DFT results

## CoSe₂ (cobalt diselenide) (#12)
rev-vdW-DF2 results
density of states N(E) averaged over approximately EF ± 0.2 eV: 0.361 states/eV per atom

## V₅Ge (#65), biaxially strained by +1.5% in the (100) plane
SCAN results
density of states N(E) averaged over approximately EF ± 0.2 eV: 0.869 states/eV per atom

## SnPbAs2 (R3m)
LDA results
density of states N(E) averaged over approximately EF ± 0.2 eV: 0.452 states/eV per atom
mean Fermi velocity ⟨vF⟩: 7.905 10⁵ m/s
isotropic shear modulus μ (Hill approximation): 22.21 GPa
aggregate Young's modulus Y (VRH): 59.68 GPa
elastic modulus C11: 94.73 GPa
elastic modulus C12: 39.11 GPa

## PtSn (Pm-3m)
MS0 results
density of states N(E) averaged over approximately EF ± 0.2 eV: 0.457 states/eV per atom
mean Fermi velocity ⟨vF⟩: 7.857 10⁵ m/s
total energy with respect to the P63/mmc structure: 469.9 meV atom⁻¹

## FeAgO₄ (#82), biaxially strained by +1.6% in the (100) plane
r2SCAN results
density of states N(E) averaged over approximately EF ± 0.2 eV: 0.366 states/eV per atom
maximum site-projected spin moment: 1.101 Bohr magnetons

## ZrTi₂MoZn₂ (#65)
LDA results
density of states N(E) averaged over approximately EF ± 0.2 eV: 0.898 states/eV per atom

## Ag2Cu2Zn (R-3m), on the lattice of Pt2Cu2Zn
optB88-vdW results
density of states N(E) averaged over approximately EF ± 0.2 eV: 0.260 states/eV per atom

## Zr₃AlN (#63), +3% strain along [001], no Poisson relaxation
LDA results
density of states N(E) averaged over approximately EF ± 0.2 eV: 0.633 states/eV per atom

## rock-salt LuBi (Fm-3m), -0.5% uniaxial strain along [001]
rev-vdW-DF2 results
density of states N(E) averaged over approximately EF ± 0.2 eV: 0.149 states/eV per atom
E_strain: 0.312 meV atom⁻¹
uniaxial normal stress (compression negative): -0.705 GPa

## Ni8Si (I4/mmm)
HSEsol results
density of states N(E) averaged over approximately EF ± 0.2 eV: 0.320 states/eV per atom
spin polarization near EF: -35.34 %
maximum site-projected spin moment: 0.769 Bohr magnetons

## YPt₂Sn (#194)
LAK results
density of states N(E) averaged over approximately EF ± 0.2 eV: 0.402 states/eV per atom

## Ti₂V₂C₃ (#160), biaxially strained by -2% in the (0001) plane
MN15-L results
density of states N(E) averaged over approximately EF ± 0.2 eV: 0.390 states/eV per atom

## CaPd₂SiP (#107)
HSE03 results
density of states N(E) averaged over approximately EF ± 0.2 eV: 0.340 states/eV per atom

## Na₂CuSnCl₆ (#146), at 0.5 GPa
PBEsol results
density of states N(E) averaged over approximately EF ± 0.2 eV: 0.186 states/eV per atom

## NiAs-type TiTe (P63/mmc)
PBEsol results
density of states N(E) averaged over approximately EF ± 0.2 eV: 0.633 states/eV per atom
mean Fermi velocity ⟨vF⟩: 2.100 10⁵ m/s

## CaTiIrAl (P4/nmm), -1.5% biaxial strain in the (110) plane, other dimensions held
SCAN+rVV10 results
remark: doubtful: the average over energy may be far from the value at the Fermi level itself, and can even change the other way
density of states N(E) averaged over approximately EF ± 0.2 eV: 0.316 states/eV per atom